Simulation summary

TlAuS$_{2}$ in P42$_{1}$2, no. 90 by HSE06 → ΔH$_{f}$ -0.2 eV/atom
RbKTa$_{2}$Te$_{2}$O$_{12}$ in Imm2, no. 44, neutral oxygen vacancy by r2SCAN → change in total cell magnetization due to one vacancy 0.00 Bohr magnetons
Gd2Ge2O7 in Fd-3m by HSE06 → calculated bandgap energy 4.8 eV
Li$_{2}$CdSiTe$_{2}$S$_{2}$ in C2, no. 5 by r2SCAN → ΔH$_{f}$ -0.9 eV/atom
RuOsSi$_{4}$ in Cm, no. 8 by r2SCAN → atomic volume 14 Å³ per atom
Hf$_{3}$N$_{4}$ in R$\bar{3}$m, no. 166 by r2SCAN → ΔH$_{f}$ -1.8 eV/atom
NaLiZnTe$_{2}$ in P3m1, no. 156 by r2SCAN → ΔH$_{f}$ -0.9 eV/atom
Ti$_{4}$SiB$_{7}$ in Cmcm, no. 63 by PBEsol → ΔH$_{f}$ -1.0 eV/atom
V2Mn3As3 in P63/mcm by r2SCAN+rVV10 → largest atomic magnetic moment 3.70 Bohr magnetons, saturation magnetisation μ_0M_s 0.90 T, magnitude of the spin polarization at the Fermi level 9 %, energy advantage of parallel spin alignment over the best alternative arrangement 22 meV per magnetic atom
SiO$_{2}$ in Ibam, no. 72, (110) facet by r2SCAN → surface energy σ 1.6 J m⁻²; vs expt.: SiO2 (amorphous): mean surface energy = 0.27 J/m² (surface enthalpy)
Cs$_{2}$InRhTe$_{2}$Se$_{2}$ in P2/m, no. 10 by HSE06 → calculated E$_{g}$ (direct) 1.17 eV, calculated E$_{gap}$ with SO coupling 0.90 eV
CdP$_{2}$O$_{6}$N$_{2}$H$_{6}$ in P$\bar{3}$, no. 147 by the RPA on parting layers (on PBEsol's orbitals, with r2SCAN+D4's spacing and relaxation) → RPA exfoliation energy 12.3 meV/Å²
Na$_{2}$ZnH$_{2}$Te in Imm2, no. 44 by r2SCAN+rVV10 → magnetic moment per atom 0.0 μB per atom
VS$_{2}$ in P$\bar{6}$2c, no. 190 by HSE06 → calculated E$_{g}$ (direct) 0.97 eV
AcSn$_{3}$ in R$\bar{3}$m, no. 166, (10$\bar{1}$4) facet by r2SCAN → electron work function 3.8 eV
Sc$_{3}$Zr$_{3}$Ni$_{2}$ in Cm, no. 8, hydrogen interstitial by r2SCAN → binding energy of a single interstitial H atom 0.99 eV, volume change on inserting one H atom 1.5 Å^3, change in the cell's net magnetic moment due to a single hydrogen interstitial -0.63 Bohr magnetons
CoBO3 in R-3c, (20-25) surface, no spin by r2SCAN (remark: may be polar) → surface energy σ 1.8 J m⁻²
Y$_{2}$HfN$_{2}$Se$_{2}$ in I4$_{1}$/acd, no. 142 by r2SCAN → G-modulus 63 GPa, tensile modulus 154 GPa
Co$_{2}$Zr$_{25}$Br$_{48}$ in R3m, no. 160 by r2SCAN+rVV10 → density 5.58 g/cm3, energy above the convex hull of competing phases 84 meV per atom, cohesive energy of the solid 4.46 eV/atom
RbIn$_{3}$Ga$_{2}$O$_{8}$ in R$\bar{3}$m, no. 166, (0001) facet by r2SCAN → ionisation energy 1.2 eV
Sr$_{4}$Bi$_{2}$O in I4/mmm, no. 139 by HSE06 with spin-orbit coupling → calculated bandgap energy 1.3 eV
Mn$_{2}$Sb in F$\bar{4}$3m, no. 216, double counting: fixed, kelvin: 600 by r2SCAN+DMFT at 600 K with a fixed double counting, paramagnetic → DMFT-calculated electronic gap of the paramagnet 0.0 eV, maximum single-axis long-lived local moment of the paramagnetic phase from DMFT 3.63 Bohr magnetons, maximum instantaneous local moment along a single axis (DMFT) 3.78 Bohr magnetons
ZnBeSe2 in Pna21, As on Se's site by the study of a defect (r2SCAN+rVV10, against HSE06's band edges, with one trapped carrier's self-interaction removed) → E$_{form}$ (mid-gap Fermi level, growth conditions favoring the defect) 0.12 eV
HfGe in Cmcm, no. 63 by r2SCAN+rVV10 → atomic volume 18 Å³ per atom
MgV$_{2}$F$_{12}$ in P2$_{1}$, no. 4 by r2SCAN+U+rVV10 → G-modulus 15 GPa, tensile modulus 36 GPa
CsPaO3 in P63/mmc by r2SCAN → atomic volume 19 Å³ per atom
BaLa$_{2}$O$_{4}$ in R3m, no. 160 by HSE06 → ΔH$_{f}$ -3.2 eV/atom
SiC in Cmc2$_{1}$, no. 36 by r2SCAN → ΔH$_{f}$ -0.2 eV/atom; vs expt.: SiC (cubic, beta, F-43m): formation enthalpy = -0.338 eV/atom (298.15 K)
Zn$_{3}$AlAsSe$_{3}$ in C222$_{1}$, no. 20 by G0W0@r2SCAN (with r2SCAN's spin-orbit coupling added) → calculated smallest direct gap from G0W0 with spin-orbit coupling 2.62 eV, smallest vertical gap minus band gap by single-shot GW including spin-orbit effects 0.00 eV
HfTi$_{2}$C$_{2}$ in P$\bar{3}$m1, no. 164 by r2SCAN → atomic volume 13 Å³ per atom
K$_{2}$VSbSe$_{2}$S$_{3}$ in P2$_{1}$, no. 4 by r2SCAN+rVV10 → ΔH$_{f}$ -1.0 eV/atom
beta-Mg$_{2}$SiO$_{4}$ by G0W0 with the Bethe-Salpeter equation (from r2SCAN) → calculated optical band gap (G0W0-BSE) 7.80 eV, lowest direct excitonic transition energy from G₀W₀ and the Bethe–Salpeter equation 7.81 eV, calculated exciton binding energy E$_{b}$ accounted for in the optical band gap 0.56 eV; vs expt.: Mg2SiO4 (forsterite, Pnma): optical gap = 7.5 eV (single crystal, onset of absorption, possibly excitonic, band gap may be higher, optical transmission)